We ran r2SCAN meta-GGA on Lu$_2$PtAl$_3$ (space group P6$_3$/mmc) and found that its magnetic moment per atom is 0.00 μ_B/atom.
We ran r2SCAN+U+rVV10 on Ruddlesden–Popper Sr$_2$FeO$_3$F and found that its magnetic moment per atom is 0.00 μ_B/atom.
We ran r2SCAN+D4 on ordered GeTe$_{0.5}$Se$_{0.5}$ (space group P6$_3$mc) and found that its magnetic moment per atom is 0.00 μ_B/atom.
We ran r2SCAN meta-GGA on AlPS4 (space group P222) and found that its magnetic moment per atom is 0.00 μ_B/atom.